DFT results

HSE06 on r2SCAN geometries predicts that a Ga atom (neighbours O at 1.86, 1.93 and 1.99 Å; nearest metal Ga at 2.94 Å; 3.07 Å from the defect) with the most spin in its sphere at an O vacancy holding one H (charge 0; as H on metal; the missing O was bonded to 2 Ga and 1 Zn; nearest metals Ga at 1.6 Å, Zn at 2.1 Å, Ga at 2.8 Å, Ga at 3.1 Å and Ga at 3.2 Å) in amorphous Ga-Zn oxide (Ga:Zn = 5:1) (remark: not checked against measurements; a learned potential made the glass; this method's Ga and In couplings were 30 to 70% too small in two measured radicals; the isotropic part lacks core polarization; this form is never the stable one in HSE06) has an isotropic ⁶⁹Ga hyperfine coupling of 4083 MHz, a principal ⁶⁹Ga hyperfine value (smallest in size) of 4020 MHz, a principal ⁶⁹Ga hyperfine value (middle in size) of 4023 MHz and a principal ⁶⁹Ga hyperfine value (largest in size) of 4206 MHz.
LAK on r2SCAN geometries gives a Ga atom (neighbours O at 1.85, 1.85, 1.93 and 1.96 Å; nearest metal In at 3.05 Å; 1.97 Å from the defect) at an O vacancy with one H 3.2 Å away (charge 0; as H on metal; the missing O was bonded to 1 In and 2 Ga; the metals nearest to the vacant site are In at 1.6 Å, Ga at 2.0 Å, Ga at 2.7 Å, Ga at 3.5 Å and In at 3.7 Å) in amorphous In-Ga mixed oxide with a molar In-to-Ga ratio of 1:1 (remark: not checked against measurements; a learned potential made the glass; the isotropic part lacks core polarization; this form is never the stable one in HSE06) an isotropic ⁶⁹Ga hyperfine coupling of 78.0 MHz, a principal ⁶⁹Ga hyperfine value (smallest in size) of 58.0 MHz, a principal ⁶⁹Ga hyperfine value (middle in size) of 61.0 MHz and a principal ⁶⁹Ga hyperfine value (largest in size) of 115 MHz.
LAK on r2SCAN geometries gives a Ga atom (neighbours O at 1.78, 1.84 and 1.95 Å; nearest metal Zn at 2.56 Å; 1.5 Å from the defect) with the most spin in its sphere at an O vacancy with one H 3.7 Å away (charge 0; as H on metal; the missing O was bonded to 3 Ga; the metals nearest to the vacant site are Ga at 1.5 Å, Zn at 2.1 Å, Ga at 2.6 Å, Ga at 3.1 Å and In at 4.0 Å) in amorphous In-Ga-Zn-O (In:Ga:Zn = 1:4:1) (remark: not checked against measurements; a learned potential made the glass; the isotropic part lacks core polarization; this form is never the stable one in HSE06) an isotropic ⁶⁹Ga hyperfine coupling of 1237 MHz, a principal ⁶⁹Ga hyperfine value (smallest in size) of 1160 MHz, a principal ⁶⁹Ga hyperfine value (middle in size) of 1167 MHz and a principal ⁶⁹Ga hyperfine value (largest in size) of 1384 MHz.
r2SCAN predicts that a Ga atom (neighbours O at 1.82, 1.86, 1.87 and 1.94 Å; nearest metal Ga at 2.99 Å; 4.05 Å from the defect) at an O vacancy holding one H (charge 0; as H on metal; the missing O was bonded to 3 Ga; nearest metals Ga at 2.1 Å, Ga at 2.3 Å, Ga at 2.5 Å, Ga at 3.2 Å and In at 3.4 Å) in amorphous In-Ga mixed oxide with a molar In-to-Ga ratio of 1:5 (remark: not checked against measurements; a learned potential made the glass; this method's Ga and In couplings were 30 to 70% too small in two measured radicals; the isotropic part lacks core polarization; this form is never the stable one in HSE06) has an isotropic ⁶⁹Ga hyperfine coupling of 245 MHz, a principal ⁶⁹Ga hyperfine value (smallest in size) of 226 MHz, a principal ⁶⁹Ga hyperfine value (middle in size) of 230 MHz and a principal ⁶⁹Ga hyperfine value (largest in size) of 278 MHz.